NaRh2H7 (I4/mmm); DFT-r2SCAN; partial charge on hydrogen from Bader analysis -0.15 e
FeSrH$_{8}$ (I4mm, No. 107); DFT-r2SCAN; partial charge on hydrogen from Bader analysis -0.26 e
RuMg$_{2}$H$_{6}$ (Fm$\bar{3}$m, No. 225); DFT-r2SCAN; partial charge on hydrogen from Bader analysis -0.50 e
K2RuH6 (Fm-3m); DFT-r2SCAN; partial charge on hydrogen from Bader analysis -0.42 e
PtNa$_{2}$H$_{6}$ (Fm$\bar{3}$m, No. 225); DFT-r2SCAN; partial charge on hydrogen from Bader analysis -0.29 e
CoK$_{2}$H$_{6}$ (I4/mmm, No. 139); DFT-r2SCAN; partial charge on hydrogen from Bader analysis -0.38 e
TcCsH$_{8}$ (P2/m, No. 10); DFT-r2SCAN; partial charge on hydrogen from Bader analysis -0.23 e